Simulation summary

Task: estimate the DFT-PBEsol result for Sr3Au2 (R-3) (r2SCAN structure).
Answer: ρλ along the a axis at constant λ 42.0 ×10⁻¹⁶ Ω m², ρλ along the c axis at constant λ 26.0 ×10⁻¹⁶ Ω m² and resistivity-mean free path product ρλ in the constant-λ approximation (from the orientationally averaged conductivity) 34.9 ×10⁻¹⁶ Ω m²

Q: What does DFT-PBEsol give for ScNi<sub>4</sub>Sn (F-43m, No. 216) (r2SCAN structure)?
A: The ρλ at constant λ is 15.0 ×10⁻¹⁶ Ω m².

Task: estimate the DFT (r2SCAN) result for Sr<sub>2</sub>Pb<sub>3</sub> (P4/mbm, No. 127) (r2SCAN structure).
Answer: ρλ along the a axis at constant λ 21.2 ×10⁻¹⁶ Ω m², ρλ along the c axis at constant λ 22.7 ×10⁻¹⁶ Ω m² and resistivity-mean free path product ρλ in the constant-λ approximation (from the orientationally averaged conductivity) 21.7 ×10⁻¹⁶ Ω m²

Task: estimate the r2SCAN+SOC result for SrZn<sub>5</sub> (P6/mmm, No. 191) (r2SCAN structure).
Answer: ρλ along the a axis at constant λ 13.3 ×10⁻¹⁶ Ω m², ρλ along the c axis at constant λ 10.9 ×10⁻¹⁶ Ω m² and resistivity-mean free path product ρλ in the constant-λ approximation (from the orientationally averaged conductivity) 12.4 ×10⁻¹⁶ Ω m²

Q: What does LAK give for BaCu<sub>8</sub>As<sub>4</sub> (I4/m, No. 87) (r2SCAN structure)?
A: The ρλ along the a axis at constant λ is 37.7 ×10⁻¹⁶ Ω m², the ρλ along the c axis at constant λ is 12.6 ×10⁻¹⁶ Ω m² and the resistivity-mean free path product ρλ in the constant-λ approximation (from the orientationally averaged conductivity) is 22.7 ×10⁻¹⁶ Ω m².

Q: What does TASK give for fluorite-type CoSi2 (Fm-3m) (remark: not checked against measurements)?
A: The ρλ at constant λ is 9.36 ×10⁻¹⁶ Ω m².

Q: What does hybrid DFT (HSE06) give for ScPtZn (Cmcm, No. 63) (r2SCAN structure, axes a < c < b)?
A: The ρλ along the a axis at constant λ is 9.64 ×10⁻¹⁶ Ω m², the (ρ₀λ)_b, constant mean free path is 18.1 ×10⁻¹⁶ Ω m², the ρλ along the c axis at constant λ is 14.7 ×10⁻¹⁶ Ω m² and the resistivity-mean free path product ρλ in the constant-λ approximation (from the orientationally averaged conductivity) is 13.2 ×10⁻¹⁶ Ω m².

Task: estimate the DFT-PBEsol result for Sc<sub>3</sub>NiSi<sub>3</sub> (C2/m, No. 12) (r2SCAN structure, axes b < a < c).
Answer: resistivity-mean free path product ρλ in the constant-λ approximation (from the orientationally averaged conductivity) 24.1 ×10⁻¹⁶ Ω m²